binary-encounter-Bethe (BEB) theory on G0W0 levels//ωB97X-D3(BJ) predicts that gaseous V(SMe)4 (name: tetrakis(methanethiolato)vanadium) (remark: not checked against measurements) has a peak total electron-impact ionization cross section of 33.7 Å² and an electron energy at the peak of the ionization cross section of 66 eV.
binary-encounter-Bethe (BEB) theory on G0W0 levels//ωB97X-D3(BJ) predicts that gaseous SnFBr (name: bromofluorotin) (remark: this method missed its lab check) has a peak total electron-impact ionization cross section of 9.26 Å².
binary-encounter-Bethe (BEB) theory on G0W0 levels//ωB97X-D3(BJ) predicts that gaseous BaF (name: barium monofluoride) (remark: this method missed its lab check; too low, as an outer core shell is left out) has a peak total electron-impact ionization cross section of 7.13 Å².
binary-encounter-Bethe (BEB) theory on G0W0 levels//ωB97X-D3(BJ) predicts that gaseous Ti(NCO)4 (name: tetrakis(isocyanato)titanium) (remark: not checked against measurements) has a peak total electron-impact ionization cross section of 21.3 Å² and an electron energy at the peak of the ionization cross section of 92 eV.
binary-encounter-Bethe (BEB) theory on G0W0 levels//ωB97X-D3(BJ) predicts that gaseous Nb(SiMe3)F4 (name: tetrafluoro(trimethylsilyl)niobium) (remark: not checked against measurements) has a peak total electron-impact ionization cross section of 21.2 Å² and an electron energy at the peak of the ionization cross section of 86 eV.
binary-encounter-Bethe (BEB) theory on Hartree-Fock orbitals with an ωB97M-V threshold predicts that gaseous GaMe(OH2) (name: aqua(methyl)gallium) (remark: this method missed its lab check) has a peak total electron-impact ionization cross section of 9.21 Å².
binary-encounter-Bethe (BEB) theory on G0W0 levels//ωB97X-D3(BJ) gives gaseous NCl (name: nitrogen monochloride) (remark: this method missed its lab check) a peak total electron-impact ionization cross section of 4.85 Å².
binary-encounter-Bethe (BEB) theory on G0W0 levels//ωB97X-D3(BJ) predicts that gaseous Ru(CO)4(PF3) (name: tetracarbonyl(trifluorophosphine)ruthenium) (remark: not checked against measurements) has a peak total electron-impact ionization cross section of 23.0 Å² and an electron energy at the peak of the ionization cross section of 95 eV.
binary-encounter-Bethe (BEB) theory on G0W0 levels//ωB97X-D3(BJ) gives gaseous TiCl (name: titanium monochloride) (remark: not checked against measurements) a peak total electron-impact ionization cross section of 8.77 Å² and an electron energy at the peak of the ionization cross section of 62 eV.
binary-encounter-Bethe (BEB) theory on G0W0 levels//ωB97X-D3(BJ) gives gaseous InHBr2 (name: dibromohydridoindium) (remark: this method missed its lab check) a peak total electron-impact ionization cross section of 13.0 Å².
binary-encounter-Bethe (BEB) theory on G0W0 levels//ωB97X-D3(BJ) gives gaseous AlCl2(NH3) (name: amminedichloroaluminium) (remark: this method missed its lab check) a peak total electron-impact ionization cross section of 13.7 Å².
binary-encounter-Bethe (BEB) theory on G0W0 levels//ωB97X-D3(BJ) predicts that gaseous CuCl2 (name: copper dichloride) (remark: not checked against measurements) has a peak total electron-impact ionization cross section of 9.46 Å² and an electron energy at the peak of the ionization cross section of 81 eV.
binary-encounter-Bethe (BEB) theory on G0W0 levels//ωB97X-D3(BJ) predicts that gaseous AlCl2(OCH2CF3) (name: dichloro(2,2,2-trifluoroethoxo)aluminium) (remark: this method missed its lab check) has a peak total electron-impact ionization cross section of 17.3 Å².
binary-encounter-Bethe (BEB) theory on Hartree-Fock orbitals with an ωB97M-V threshold gives gaseous Si2Me6 (name: hexamethyldisilane) (remark: this method missed its lab check) a peak total electron-impact ionization cross section of 24.2 Å².
binary-encounter-Bethe (BEB) theory on Hartree-Fock orbitals with an ωB97M-V threshold gives gaseous SOF (name: fluorooxosulfur) (remark: this method missed its lab check) a peak total electron-impact ionization cross section of 4.88 Å².
binary-encounter-Bethe (BEB) theory on G0W0 levels//ωB97X-D3(BJ) gives gaseous HfCl2(NMe2)2 (name: dichlorobis(dimethylamido)hafnium) (remark: not checked against measurements) a peak total electron-impact ionization cross section of 28.3 Å² and an electron energy at the peak of the ionization cross section of 72 eV.
binary-encounter-Bethe (BEB) theory on G0W0 levels//ωB97X-D3(BJ) gives gaseous Mn(OAc)2 (name: bis(acetato)manganese) (remark: not checked against measurements) a peak total electron-impact ionization cross section of 18.9 Å² and an electron energy at the peak of the ionization cross section of 92 eV.
binary-encounter-Bethe (BEB) theory on G0W0 levels//ωB97X-D3(BJ) predicts that gaseous Al2Cl6 (name: aluminium trichloride dimer) (remark: this method missed its lab check) has a peak total electron-impact ionization cross section of 23.8 Å².
binary-encounter-Bethe (BEB) theory on G0W0 levels//ωB97X-D3(BJ) gives gaseous SnFI2 (name: fluorodiiodotin) (remark: this method missed its lab check) a peak total electron-impact ionization cross section of 15.4 Å².
binary-encounter-Bethe (BEB) theory on G0W0 levels//ωB97X-D3(BJ) predicts that gaseous AlH2(OEt) (name: ethoxodihydridoaluminium) (remark: this method missed its lab check) has a peak total electron-impact ionization cross section of 11.3 Å².
binary-encounter-Bethe (BEB) theory on Hartree-Fock orbitals with an ωB97M-V threshold gives gaseous Cr(CO)4(SMe2) (name: tetracarbonyl(dimethyl sulfide)chromium) (remark: not checked against measurements; its ionization threshold is unsure) a peak total electron-impact ionization cross section of 23.3 Å² and an electron energy at the peak of the ionization cross section of 88 eV.